Calculated properties

* ordered PtTa0.75Nb0.25 (I4/mmm, no. 139): r2SCAN+D3(BJ) N(E) within ~0.2 eV of EF 0.511 states/eV per atom
* PbCd3TeSSe2 (Cm, no. 8): HSE calculated Eg (direct) 2.391 eV
* Ti2PtAl3 (P3m1, no. 156): BLYP N(E) within ~0.2 eV of EF 0.612 states/eV per atom
* LaTiP2 (R-3m, no. 166), constrained to the LaScP2 lattice: r²SCAN N(E) within ~0.2 eV of EF 0.672 states/eV per atom, Fermi-surface average of vF 3.403 10⁵ m/s
* Ba2Zn4Bi3P (C222), +1.5% biaxial strain in the (001) plane: GGA-PBEsol lowest zone-center optical phonon frequency (negative if imaginary) 36.29 cm-1
* Ti2AuC (R3m, no. 160): r²SCAN V/N 13.9 Å^3/atom
* Ag4S3O3 (P1, no. 1), -2% (100) biaxial strain: HSE calculated Eg (direct) 1.015 eV
* Cu3ScIn2O6 (C2/m, no. 12): r²SCAN GH 39.06 GPa, VRH-averaged elastic modulus E 107.3 GPa, highest zone-center phonon frequency of the computed cell 675.9 cm-1, E_mix (ref. CuInO2 and CuScO2, both R-3m) 19.02 meV atom⁻¹, Poisson's ratio (Hill) 0.374, polycrystalline longitudinal elastic wave velocity vl 5.798 km/s